Computed values

interstitial C at the coincident interface between NiSi₂(111) with Si termination and TiN(111) with N termination, most stable interstitial site, solute density one per 0.88 nm², cells matched 7:12 at the surfaces, in-plane twist 10.9°, TiN strains -2.8% and -2.8% / r²SCAN (remark: not checked against measurements; an idealized interface, with no sites tried inside the TiN) / ΔE_seg (bulk interstitial reference in NiSi₂, negative = segregation favored) -2.31 eV
interstitial B at the coincidence interface of Si-terminated NiSi2(111) with O-terminated α-quartz SiO2(0001), most stable interstitial site, solute density one per 0.88 nm², cells matched 7:4 at the surfaces, in-plane twist 19.1°, SiO₂ strains 2.4% and 2.4% / r²SCAN (remark: not checked against measurements; an idealized interface, with no sites tried inside the SiO2; the partner has distorted; may depend strongly on the coverage) / ΔE_seg (bulk interstitial reference in NiSi₂, negative = segregation favored) -3.02 eV
interstitial F at the Σ3 (111)[1-10] symmetric tilt grain boundary in fluorite NiSi2, one solute atom per 0.88 nm² / r²SCAN (remark: not checked against measurements) / E_seg at the most stable site, relative to a bulk NiSi₂ interstitial site (negative = bound) -1.64 eV